Computed values

1. glassy In2O3, reaction In-O + H2 → In-H + H-O of one molecule with one In-O bond, at one 2.05 Å bond selected for low product energy, attacked In coordinated by 5 O, leaving O by 3 In, In–O–In angles of 100° and 141° to the breaking bond: r²SCAN on r²SCAN+rVV10 geometries (remark: barely checked against measurements; a learned potential made the glass; probably about 0.2 eV too low, to judge by coupled cluster on molecules; the search is unsure in glasses with a metal; reducing the cations instead may be far more favourable; the attacked bond doesn't fully break) transition state energy E_TS (referenced to the free gas and pristine glass) 1.11 eV, activation energy E_a from the lowest-energy pre-reaction state at the bond 0.24 eV
2. Hf(NH2)Cp2Cl2 adsorbed on Hf/N-terminated HfN(100): rev-vdW-DF2 (remark: an adsorbate's ring lies on the surface, and has nearly left its metal) shortest adsorbate-surface Hf-Hf bond length 3.44 Å, shortest adsorbate-to-substrate C–Hf bond distance 2.31 Å, shortest adsorbate-to-substrate Cl–Hf bond distance 2.60 Å, shortest adsorbate-to-substrate N–Hf bond distance 2.27 Å, maximum Hf-C bond length within the adsorbate 2.60 Å, longest C-C bond length in the adsorbate 1.55 Å
3. amorphous gallium-zinc oxide (1:1 Ga:Zn), O atom (of a hydroxyl; neighbours Zn at 1.95 Å (which has 4 O), Zn at 1.95 Å (4 O), Zn at 2.35 Å (4 O); H at 0.970 Å; 0.97 Å from the defect) at interstitial H (charge +1; as a hydroxyl; nearest metals Zn at 2.3 Å, Zn at 2.4 Å, Zn at 2.5 Å, Zn at 2.8 Å and Zn at 3.2 Å), broadening = 1 eV, energy calibrated to expt. ZnO peak: r²SCAN with a full core hole (remark: such values missed their lab check; a learned potential made the glass) O K-edge XANES onset energy at σ = 0.25 Mb 533.82 eV, centroid energy of the O K-edge absorption spectrum between 528 and 548 eV 539.29 eV, location of the 1st of 2 maxima in the O K-edge absorption cross-section 536.8 eV, photon energy of O K-edge absorption peak 2 of 2 547.2 eV
4. reaction Ir(EtCp)(cod)* → Ir(cyclo[CCH2CH2CHCHCH2CH2CH])(EtCp)* + H* on Ir(211) precovered with 7.7 O per nm², 1.82 nm² cell, cod: 1,5-cyclooctadiene: r²SCAN+rVV10//rev-vdW-DF2 (remark: the same calculation in rev-vdW-DF2 missed its lab check on clean surfaces' barriers; the barrier may be too high, as the path starts above the reactants' lowest state; the clean surface was searched harder than the layer; it binds differently on the clean surface) coverage-induced shift of the transition-state energy from its clean-surface value, both relative to the gas phase 4.03 eV
5. monoclinic hafnium dioxide (P2_1/c), substitutional C on the O site paired with an O vacancy (CO–VO), at O sites with 4 Hf neighbors (average 2.20 Å) and 3 Hf neighbors (average 2.08 Å), spin moment 1 μB in the +1 charge state and 0 μB in the 0 charge state: r²SCAN (remark: one charge is never the lowest (negative U); the host also self-traps holes; such energies were too low in their lab check) vertical optical emission energy, defect to valence band, charge 0 before capture 0.68 eV, vertical excitation energy from the VBM to the defect level, initial charge state +1 2.60 eV
6. C2H6 adsorbed on Al-terminated D023-ZrAl3(110): rev-vdW-DF2 adsorption-induced change in zero-point energy 0.01 eV, Bader charge on the adsorbate (net) -0.05 e, work function change upon adsorption at one adsorbate per 1.47 nm² -0.05 eV, largest harmonic frequency of the adsorbed species 3008 1/cm
7. H-terminated Si(110) with an additional 1.6 H per nm², recoil ejection of H from the surface, PKA: outermost H with 1 H–Si bond to the surface, direction: outward normal, cell: 1.25 nm², temperature: 0 K: r²SCAN molecular dynamics (remark: not checked against measurements) estimated outward translational energy of the desorbed H atom after a recoil of 3.901 eV 0.11 eV, estimated outward translational energy of the desorbed H atom after a recoil of 5.396 eV 1.67 eV
8. Mo(NH2)(HI)I2* dissociation to Mo(NH2)I2* + HI* on β-Mo2N(001) (Mo/N termination): harmonic transition-state theory on rev-vdW-DF2 (remark: this method missed its lab check on barriers; the program warned about an electronic state) log10 of the backward rate constant in site⁻¹ s⁻¹ at 300 °C and unit coverages 7.5
9. Pt2Al3 intermetallic (P-3m1), C at a vacancy of Pt near Pt on Al's site, substituting one 2d Al atom: LAK + defect scattering theory (remark: not checked against measurements; less reliable, as a host atom has left its site) average residual resistivity per at.% over crystal directions, dilute limit 58.9 μΩ cm per at.%
10. electron-induced fragmentation of a free YCl2(NiPr2) molecule into YCl2 + NiPr2⁺ + 2e⁻ with the ion in a rearranged structure: r²SCAN-D4//ωB97X-D3(BJ) (remark: not checked against measurements) thermochemical threshold at 0 K 8.48 eV
11. an O vacancy with added S near the interface of amorphous HfO2 on amorphous SiO2, 0.3 Å into the amorphous HfO2 from interface 1: HISS (remark: one site in one model; a metastable level in HSE06; includes a wider rearrangement of the stack; the same calculation in HSE06 missed its lab check) (+2/+1) charge transition level above the a-HfO2 VBM 2.86 eV
12. Ti(CH3)2* + H* → Ti(CH3)* + CH4* reaction on the (131) facet of C54-phase TiSi2 (Si/Ti-terminated, a < b < c): optB88-vdW//rev-vdW-DF2 (remark: this method puts whole depositions too far uphill) ΔE of reaction with adsorbates at infinite separation 0.55 eV
13. amorphous indium-gallium oxide (1:2 In:Ga), In atom (bonded to 5 O; 3.66 Å from the defect) at an O vacancy holding one H (charge -1; as H on metal; the missing O was bonded to 2 Ga; nearest metals Ga at 1.4 Å, Ga at 1.7 Å, Ga at 2.6 Å, In at 2.9 Å and In at 3.5 Å): LAK on r²SCAN geometries (remark: such values missed their lab check, which had only other elements; a learned potential made the glass; metals trap two of the electrons, and in HSE06 such forms are almost never as stable as charge +1) C_Q (e²qQ/h) of ¹¹⁵In -195 MHz
14. bare Rh(111) surface, ordered monolayer of the carboxylic acid C5H10O2 (R-COOH → RCOO* + ½ H2, R = butyl), 5.36 molecules per square nanometre, with 1 in the computational cell: rev-vdW-DF2 (remark: this kind of calculation missed its lab check; such tilts were far too large) chain tilt with respect to the substrate normal 28 deg
15. clean (101) facet of anatase-phase TiO2, ordered monolayer of the carboxylic acid C12H22O2 (R-COOH → RCOO* + H*, R = undec-10-enyl, H* on a surface anion), 3.45 molecules per square nanometre, with 2 in the computational cell: r²SCAN+rVV10 on rev-vdW-DF2 geometries (remark: this kind of calculation missed its lab check; such changes were mostly too negative) work function change upon coating (vacuum level shift, no band bending) -0.96 eV
16. shorted parallel-plate capacitor made of (0001)-oriented WZ AlN and (111)-oriented, titanium-terminated TiN electrodes, 8 cation planes thick, rock-salt TiN strained to fit the film, abrupt single-domain model, with 2/3 N added for each outermost cation at its top interface, polarized away from the top interface, planes counted from the interface that the polarization points away from: r²SCAN+rVV10 (remark: not checked against measurements; an electrode reconstructed) average cation charge from Bader analysis in cation layer 1 2.39 e, average cation charge from Bader analysis in cation layer 2 2.40 e, average cation charge from Bader analysis in cation layer 3 2.40 e, average cation charge from Bader analysis in cation layer 4 2.40 e, average cation charge from Bader analysis in cation layer 5 2.40 e, average cation charge from Bader analysis in cation layer 6 2.40 e
17. cleavage of the Ti-N bond by aqueous F⁻ in the TiF3-NHTi(OH)3 cluster model of an oxidized Ti nitride surface, 3 additional explicit water molecules, 1 M etchant, pathway in which the metal first binds the incoming group: ωB97M-V/SMD//B3LYP-D4 (remark: this method missed its lab check; no saddle was found, so a constrained structure stands in for it; includes the metal's uptake of water; the metal may hold too few waters; forms with a further bridge, which can be much lower, were left out) relative free energy of TS2 at 25 °C (Ti-N cleavage, separated reactants taken as zero) -73.3 kJ mol⁻¹
18. 4H-carborundum (P6_3mc), substitutional Mg on the Si site paired with a Si vacancy (MgSi–VSi), Si_h–Si_k site pair, M(q = -2) = 2 μ_B, M(q = -3) = 3 μ_B: r²SCAN (remark: the same atoms are lower as another defect; the spin is unsure; may be a broken-symmetry spin state; the pair isn't bound at some charges; such values missed their lab check) ΔE_rel at q = -2, initial geometry q = -3 0.22 eV, Huang–Rhys factor S for relaxation in charge state -2 from the geometry of charge state -3 3.1, accepting-mode phonon energy ħΩ for charge state -2, along the -2/-3 configuration coordinate 53 meV, ΔE_rel at q = -3, initial geometry q = -2 0.22 eV, Huang–Rhys factor S for relaxation in charge state -3 from the geometry of charge state -2 3.2, accepting-mode phonon energy ħΩ for charge state -3, along the -2/-3 configuration coordinate 55 meV
19. bare Mo(110), band of the umbrella of CH3 bonded to C (mixed with the antisymmetric deformation of CH3 bonded to C; the higher in wavenumber of 2 such; one mode per cell) at the reacting site before the step Et* + H* → C2H6 (earlier: C2H6 dissociates at a bond to H), 1.1 nm² cell: r²SCAN+rVV10 (remark: not checked against measurements) absolute IR intensity A per cell (E-field perpendicular to the surface) 3.7 km/mol
20. cobalt disilicide (CoSi2) (Fm-3m), vacancy-assisted In migration, substituting for Si, as a complex with a vacant Si site: RPBE on r²SCAN geometries (remark: not checked against measurements; may not be converged with the cell's size; the host rearranges differently round the pair and the lone vacancy) impurity–vacancy binding energy (positive if attractive) 0.56 eV
21. zincblende zinc(II) selenide (F-43m), H interstitial (H_i), in the q = -1 charge state: r²SCAN (remark: such values missed their lab check, which had only other elements) initial-state Se 3d core-level shift ΔE_B with respect to the perfect crystal for the atom at 4.7 Å from the defect centre -0.64 eV, Zn 2p binding-energy shift from the defect-free crystal in the initial-state approximation (average of 3 atoms 4.7 Å from the defect center) -0.31 eV
22. amorphous SrTiO3, reaction Ti-O + HCl → Ti-Cl + H-O of one molecule with one Ti-O bond, lowest found in a search over such bonds: r²SCAN on r²SCAN+rVV10 geometries (remark: the same calculation in r2SCAN+rVV10 missed its lab check on reaction energies; a learned potential made the glass; the search is unsure in glasses with a metal; the attacked bond doesn't fully break; includes a lasting rearrangement of the glass) E(product) − E(empty glass) − E(free molecule) -1.19 eV
23. hydroxylated w-ZnO(0001) with a bridging OH coverage of 5.6 nm⁻², Si atom (in SiH3; bonded to 3 H, and to O of the surface) of reacted SiH4 (split into SiH3 (on O) and H (on Zn)), coverage 0.92 × 10¹⁴ cm⁻²: r²SCAN ΔSCF on r²SCAN+rVV10 geometries (remark: not checked against measurements; the slab has an unscreened polarization field; other products may be lower) shift in Si 2p3/2 core ionisation energy relative to silicon attached to 4 H in SiH4 gas -3.22 eV, Si 2p3/2 BE shift, initial-state part (reference: Si bonded to 4 H in gas-phase SiH4) -1.69 eV, electronic relaxation part of the silicon 2p3/2 XPS shift, referenced to Si attached to 4 H in SiH4 vapour -1.53 eV
24. pristine NiSi(010) in the Pnma setting with b as the smallest lattice parameter, C atom (bonded to H and 2 C, and to Ni of the surface) of intact adsorbed RuCp2, coverage 0.89 × 10¹⁴ cm⁻²: r²SCAN ΔSCF on r²SCAN+rVV10 geometries (remark: not checked against measurements; the thin slab distorts; the surface is metastable, as it has a lower form; partly dissociated, with a bond stretched by over 18%) vacuum-referenced C 1s binding-energy shift (work function of the adsorbate-free surface added) vs. C bonded to H, 2 C and Ru in gas-phase bis(cyclopentadienyl)ruthenium -1.15 eV, initial-state part of the C 1s shift (relative to C bonded to H, 2 C and Ru in gaseous RuCp2, after adding the adsorbate-free surface's work function) 1.31 eV, final-state (screening) part of the C 1s shift (relative to C bonded to H, 2 C and Ru in gaseous RuCp2, after adding the adsorbate-free surface's work function) -2.46 eV